Computed values

indium gallium oxide (InGaO₃) in R3̄, no. 148 by HSE06@PBE => theoretical largest spacing between adjacent energy levels near the Fermi level 3.021 eV, theoretical highest occupied to lowest unoccupied eigenvalue gap 3.021 eV [lab value: InGaO3 (β-Ga2O3 type, C2/m): band gap 3.3 eV (approximate)]